According to r²SCAN, Y3B2 in No. 71 has a density of 4.46 g/cm³, an energy above competing phases of 162 meV/atom, a cohesive energy of 5.16 eV/atom and a states at Fermi level of 0.51 per eV per atom.